Calculated properties

compound & space group & case & functional & total spin-up minus spin-down population of the Mg atoms [electrons] & total spin-up minus spin-down population of the O atoms [electrons] \\
\hline
MgO & Fm-3m & vacancy of O, charge +1, spin 1/2, about Oh symmetry & DD-PBE0 on HSE06 geometries & 0.77 & 0.24 \\